Calculated properties

formula & space group & system & method & remark & defect formation energy [eV] \\
\hline
As$_{2}$Sc$_{3}$Te & I4/mmm, #139 & neutral Sc$_{i}$ center, 30-atom host supercell, chemical potentials taken from the elemental phases & PET-OMat-S (machine-learned potential) & - & 2.99 \\
Si$_{2}$Ta$_{3}$ & P4/mbm, #127 & neutral Va$_{Si}$ center, Si-rich environment, 30 atoms per supercell & AM05 & doubtful: it includes the strain energy of another functional's geometry & 2.27 \\
HfN$_{4}$TaZr$_{2}$ & P3m1, #156 & neutral Va$_{Hf}$ center, 32-atom host supercell, chemical potentials taken from the elemental phases & r²SCAN+SOC & doubtful: it includes the strain energy of another functional's geometry & 2.45 \\
Ga$_{2}$Mg$_{3}$PdY$_{3}$ & P31m, #157 & neutral Mg$_{Ga}$ center, 27-atom host supercell, chemical potentials taken from the elemental phases & HSE & doubtful: it includes the strain energy of another functional's geometry & 1.93 \\
MoSi & P4/nmm, #129 & neutral B$_{i}$ center, Mo-rich environment, 32 atoms per supercell & r²SCAN & - & 0.96 \\
Ba2Pt5Ga4 & Fmmm & neutral Pt vacancy (site 1 of 3), 33-atom cell, from the pure elements & HSE & doubtful: it includes the strain energy of another functional's geometry & 2.34 \\
CuFe$_{3}$Sb$_{12}$ & R-3, #148 & neutral Cu$_{Sb}$ center (next to 1 Cu, 1 Fe and 2 Sb), 32-atom host supercell, chemical potentials taken from the elemental phases & GGA-PBEsol & - & 2.12 \\
AsIn$_{6}$P$_{4}$Sb & C2, #5 & neutral Va$_{P}$ center (site 3 of 4), 36-atom host supercell, chemical potentials taken from the elemental phases & HSE & doubtful: it includes the strain energy of another functional's geometry & 2.82 \\
BGaP$_{2}$ & Pmc2$_{1}$, #26 & neutral B$_{Ga}$ center, 32-atom host supercell, chemical potentials taken from the elemental phases & PBEsol+D3 & doubtful: it includes the strain energy of another functional's geometry & 0.49 \\
Ag$_{3}$Pt$_{2}$ & P2/m, #10 & neutral Va$_{Ag}$ center (site 3 of 3), Pt-rich environment, 30 atoms per supercell & TM & doubtful: it includes the strain energy of another functional's geometry & 1.57 \\
Al$_{4}$As$_{3}$GaP$_{2}$ & Imm2, #44 & neutral Va$_{Al}$ center (site 2 of 4), 30-atom host supercell, chemical potentials taken from the elemental phases & BEEF-vdW & doubtful & 4.36 \\
CuMoNb$_{2}$ & P4/mmm, #123 & neutral Mo$_{Nb}$ center, 32-atom host supercell, chemical potentials taken from the elemental phases & r²SCAN+D3(BJ)-ATM & - & 0.45 \\
EuGa2Al2 & I4/mmm & neutral Al vacancy, 25-atom cell, from the pure elements & r²SCAN & doubtful: it includes the strain energy of another functional's geometry & 0.84 \\
Mg2Au3Ag4 & C2/m & neutral Au-on-Mg antisite, 36-atom cell, from the pure elements & r²SCAN & - & 0.90 \\
Ge$_{15}$Sn & R3m, #160 & neutral Va$_{Ge}$ center (site 14 of 15), Sn-rich environment, 48 atoms per supercell & GGA-PBEsol & doubtful & 2.28 \\
Ba$_{3}$CaMg & Cmcm, #63 & neutral Ca$_{Ba}$ center (4-fold site), 30-atom host supercell, chemical potentials taken from the elemental phases & SOGGA & doubtful: it includes the strain energy of another functional's geometry & 0.18 \\
N$_{5}$Sc$_{8}$ & R-3m, #166 & neutral Va$_{Sc}$ center (site 3 of 4), Sc-rich environment, 52 atoms per supercell & PET-OMat-S (machine-learned potential) & - & 4.77 \\
PRuSb & Pmn2$_{1}$, #31 & neutral Va$_{Sb}$ center, 24-atom host supercell, chemical potentials taken from the elemental phases & GGA-PBEsol & - & 2.34 \\
La$_{3}$Ni$_{8}$Sn & Cm, #8 & neutral Va$_{Ni}$ center (site 1 of 4), 36-atom host supercell, chemical potentials taken from the elemental phases & GGA-PBEsol & doubtful: a reported test of magnetic order or of stability may not show what is said of it & 0.20 \\
GaK & Pnma, #62 & neutral Va$_{Ga}$ center, Ga-rich environment, 32 atoms per supercell & GGA-PBEsol & - & 0.84 \\
CoLa$_{6}$Te$_{2}$ & P31m, #157 & neutral Co$_{Te}$ center, 27-atom host supercell, chemical potentials taken from the elemental phases & PET-OMat-S (machine-learned potential) & - & 3.80 \\
Cd$_{5}$Pb$_{3}$S$_{6}$Te$_{2}$ & Cm, #8 & neutral Va$_{Pb}$ center (next to 1 S and 3 Te), 32-atom host supercell, chemical potentials taken from the elemental phases & HSE & - & 1.19 \\
InPdPtZr & F-43m, #216 & neutral Zr$_{Pt}$ center, 32-atom host supercell, chemical potentials taken from the elemental phases & r²SCAN & - & 2.46 \\
GaPtSi & P4/nmm, #129 & neutral Va$_{Si}$ center, 24-atom host supercell, chemical potentials taken from the elemental phases & r²SCAN & - & 0.96 \\
PbSnTe$_{2}$ & Pmma, #51 & neutral Pb$_{Te}$ center (next to 4 Pb and 2 Sn), 32-atom host supercell, chemical potentials taken from the elemental phases & r²SCAN & - & 1.72 \\
MnPtCu2 & P4/mmm & neutral Mn-on-Pt antisite, 32-atom cell, from the pure elements & PET-OMat-S (machine-learned potential) & - & 1.58 \\
C$_{3}$Cr$_{2}$NTi$_{2}$ & R-3m, #166 & neutral Ti$_{Cr}$ center, 32-atom host supercell, chemical potentials taken from the elemental phases & SevenNet-l3i5 (machine-learned potential) & - & -1.95 \\
Hf$_{3}$S$_{2}$SeTe$_{3}$ & Cm, #8 & neutral Va$_{Hf}$ center (next to 3 S, 2 Se and 1 Te), 27-atom host supercell, chemical potentials taken from the elemental phases & LDA & doubtful: it includes the strain energy of another functional's geometry & 5.18 \\
TlKRb$_{2}$I$_{4}$ & P2/m & neutral $\mathrm{V_{Tl}}$, relative to the pure elements, supercell of 32 atoms & HSE & doubtful: it includes the strain energy of another functional's geometry & 2.60 \\
In2Ga5P4As3 & Cm & neutral In vacancy (site 1 of 2), 28-atom cell, from the pure elements & r²SCAN & - & 4.01 \\
Bi$_{2}$GeLa$_{6}$Te$_{3}$ & C2/m, #12 & neutral Ge$_{Te}$ center (site 2 of 2), 36-atom host supercell, chemical potentials taken from the elemental phases & r²SCAN & - & 1.68 \\
Ga$_{3}$Hf$_{4}$Pt & Pmm2, #25 & neutral Va$_{Ga}$ center (site 3 of 3), 32-atom host supercell, chemical potentials taken from the elemental phases & GGA-PBEsol & - & 2.87 \\